Calculated properties

| crystal | symmetry | case | functional | remark | result |
|---|---|---|---|---|---|
| diamond cubic Si | Fd-3m | interstitial Ca, charge +1, spin 1/2, about C3v symmetry, nucleus: Si with 4 Si at 2.34 to 2.50 Å and 1 Ca at 2.83 Å, 2.83 Å from the atom with the most spin, mean of 3 alike | PBEsol on HSE06 geometries | probably depends on the cell's size | spin density integrated over the atom's Voronoi cell 0.037 electrons |
| 4H-SiC | - | C_i–B_C pair, 4H polytype, charge 0, spin 1/2, on the quasi-cubic site of C, about Cs symmetry, nucleus: Si with 3 C at 1.86 to 1.88 Å and 1 B at 1.90 Å, 2.56 Å from the atom with the most spin | HSE06 | this charge is never the stable one | spin density integrated over the atom's Voronoi cell 0.069 electrons; net s-electron spin within the atom's projector augmented-wave sphere 0.016 electrons; p-orbital spin population in the atom's PAW sphere 0.037 electrons; integrated d spin density inside the atomic PAW sphere 0.006 electrons |